Simulation summary

According to r2SCAN+rVV10, the (0001) face of rhombohedral Li2BaMg2Ge2 (R-3m) has a vacuum work function of 1.6 eV.

At the r²SCAN level, the (110) face of cubic Y15Au16Sb (Fm-3m) shows a specific surface energy of 1.0 J m⁻².

According to r2SCAN+rVV10, tetragonal Pb31VSe32 (I4/mmm) (remark: the magnetic order is undecided) has a maximum magnetic moment on an individual atom of 2.63 Bohr magnetons, a magnetisation μ0M of 0.02 T and an energetic preference for ferromagnetism over the lowest-lying alternative ordering of 0.0 meV per magnetic atom.

According to r2SCAN+rVV10, rhombohedral Sc6O (R-3) (remark: the magnetic order is undecided) has a maximum magnetic moment on an individual atom of 0.23 Bohr magnetons, a magnetisation μ0M of 0.31 T, an abs(P(EF)) of 43 % and an energetic preference for ferromagnetism over the lowest-lying alternative ordering of 0.0 meV per magnetic atom.

At the r2SCAN+rVV10 level, SrCa2CdO4 (Cmmm) shows an atomic volume of 14 Å^3/atom.

According to the study of a defect (r2SCAN, against HSE06's band edges), nitrogen incorporated on the oxygen sublattice in monoclinic ZnH2C4O4 (C2/c) has a defect formation energy E_f (EF at midgap, most favorable chemical potentials) of 2.67 eV.

At the r2SCAN+rVV10 level, orthorhombic ScTiP (Pnma) shows an atomic volume of 17 Å^3/atom.

According to DD-r2SCANH with spin-orbit coupling, Cd2ZnTe2Se (Cmc21) has an Eg^dir − Eg (DD-r2SCANH) of 0.00 eV.